Calculated properties

Al₄HgAg₇ (C2/m, No. 12), widely separated impurity pair | OFR2 (remark: doubtful: it includes the strain energy of another functional's geometry) | interaction energy of the pair (negative for attraction): 0.057 eV
V15Al (Pm-3m), neutral V vacancy (site 1 of 4), 32-atom cell | rMS-RPBEl | density of states within about 0.4 eV of the Fermi level: 1.405 states/eV per atom
GaHfS (P4/nmm, No. 129), point defect V_{Hf}⁰, supercell of 24 atoms | optB88-vdW | density of states within about 0.4 eV of the Fermi level: 0.469 states/eV per atom
Li₉Cs₆S₂Br₁₃ (P1, No. 1), pair arrangement: intermediate | HSE06 | computed widest gap near the Fermi level: 3.599 eV | computed gap between filled and empty levels: 3.599 eV | interaction energy of the pair (negative for attraction): -1.829 eV
TaLaCa₂O₆ (C2/m, No. 12) | r2SCAN+D3(BJ)-ATM | energy of formation: -3.38 eV per atom
Ni₂VTe₃ (P2₁/m, No. 11), nanosheet, 2 monolayers | rVV10 | cleavage energy: 0.51 J/m²
tetragonal pentamolybdenum trisilicide (I4/mcm, No. 140), point defect Sb_{Si} (next to 8 Mo and 2 Si), 1-in-18 replacement | r2SCAN | substitution energy: 3.26 eV
SnGeSe4 (P21/m), sheet, 1 layer | HSE06+D3 | electron affinity: 5.35 eV
AlMo (Fd3̄m, No. 227), (001) face, 4.6 Å thin film | PBEsol | work function: 4.09 eV
Ni₃PdGeSi₃ (R3, No. 146), point defect Au_{Pd}, 1-in-4 replacement | PET-OMAD-S (machine-learned potential) | substitution energy: 1.87 eV
Hf2Pt2Se5Te3 (Pm), As substituting for Se (site 3 of 5), 1 in 10 | rVV10 | substitution energy: 1.21 eV
Cd₅Se₂Te₃ (Imm2, No. 44), (100) face, 6.7 Å thin film | HSE06 | electron affinity: 3.64 eV
Cu2InSeS2 (Cc), (010) surface, 17.4 Å film | PBEsol | density of states within about 0.2 eV of the Fermi level: 0.539 states/eV per atom
LaTi2Ga4 (I4/mmm), (100) surface, 13.7 Å film | r2SCAN | work function: 4.35 eV
Cu₂LaP₂ (I4/mmm, No. 139) | r2SCAN+SOC | density of states within about 0.2 eV of the Fermi level: 0.318 states/eV per atom
InZn₃Ca₄ (I4/mmm, No. 139), point defect Ca_{In}⁰, 32-atom supercell, elemental reference states | HSE06 (remark: doubtful: it includes the strain energy of another functional's geometry) | defect formation energy: 1.92 eV
PtTeS₄ (P1̄, No. 2) | r2SCAN+rVV10 | volume: 21.8 Å³ per atom
MgHfZn (P4/nmm), (100) surface, 8.0 Å film | HSEsol+SOC (remark: doubtful: it includes the strain energy of another functional's geometry) | surface energy: 1.52 J/m²
tritin tetroxide (Pbam, No. 55), (100) face, 14.6 Å thin film | vdW-DF-C09 | ionization potential: 5.37 eV
Ni₆Sc₂Si, (0001)-oriented film, ~11 Å thick, indexed on the ordered crystal's axes, outermost Ni replaced by Pd | HSE06 | computed band gap: 0.00 eV
Al₃BP₃As (Pmm2, No. 25), point defect Se_{As}, 1-in-4 replacement | M06-SX (remark: doubtful) | net spin moment of the cell: 0.000 μB | largest spin moment on one atom: 0.000 μB
Au₂Ni (I4/mmm, No. 139), (110) face, 10.0 Å thin film | HSE06 | density of states within about 0.2 eV of the Fermi level: 0.474 states/eV per atom
Ni₃CoY₂Si₃Ge (P4̄m2, No. 115) | r2SCAN | volume: 14.9 Å³ per atom
Co₂V₁₃Ti (Cm, No. 8), closely spaced dopants | PBEsol (remark: doubtful: the cells may differ in a second way, such as a distortion that only some of them made, so their differences needn't come from the stated change) | interaction energy of the pair (negative for attraction): -0.313 eV
CrWB (Immm, No. 71), point defect V_{W}⁰, 30-atom supercell, elemental reference states | r2SCAN | defect formation energy: 4.06 eV
Zn₃Ru, (100)-oriented film, about 7 Å thick, with lithium in place of the outermost zinc | HSE06 | net moment: 0.22 μB per atom
Zn₇CdS₈ (Pm, No. 6), point defect Al_{Zn} (site 4 of 7), 1-in-14 replacement | vdW-DF3-opt1 | computed widest gap near the Fermi level: 1.621 eV | computed gap between filled and empty levels: 0.000 eV
barium nickel vanadate (R3̄, No. 148), point defect F_{O} (site 2 of 2), 1-in-32 replacement | HSE06 | lattice constant a: 5.015 Å | lattice constant c: 23.07 Å | mean distance from the doped site to its nearest neighbour: 1.929 Å | change in volume per atom: 0.717 %
ScTiSi (P4/nmm) | PBEsol | density of states within about 0.4 eV of the Fermi level: 0.922 states/eV per atom
Zr₃S (Cmcm, No. 63), point defect Cl_{S}, 1-in-6 replacement | MS-PBEl | density of states within about 0.4 eV of the Fermi level: 0.699 states/eV per atom
Ag₄Pd₂Ni₂Mg (Immm, No. 71) | SevenNet-l3i5 (machine-learned potential) | shear modulus (Hill average): 32.85 GPa | Young's modulus (Hill average): 90.32 GPa | highest zone-centre vibration of the computed cell: 256.2 cm⁻¹ | energy of mixing from MgPd4Ag4 and MgNi4Ag4 in the I4/mmm structure: 23.1 meV/atom | Poisson's ratio (Hill average): 0.375 | longitudinal speed of sound in a polycrystal: 4.226 km/s
MnTiO₄ (P2/c, No. 13), (001) face, 4.9 Å thin film | PBEsol (remark: not the ground state) | surface energy: 1.21 J/m²